- ordered Ba0.75Sr0.25CuO2 (No. 8), +2% biaxial strain parallel to (010): MACE-MPA-0 (machine-learned potential) strain energy per atom 6.369 meV/atom, average in-plane normal stress (+ tensile, − compressive) 2.979 GPa
- AgRu7 (No. 225): r²SCAN average volume per atom 14.0 Å³ per atom
- ordered Mg0.5Cd0.5GeAs2 (No. 5), C2 atomic arrangement: HSE relative energy E_rel (reference: I-4 ordering) 1.101 meV/atom
- Sr2RuPdZn (Imm2): vdW-DF2 (remark: doubtful: it includes the strain energy of another functional's geometry) formation energy per atom -0.46 eV/atom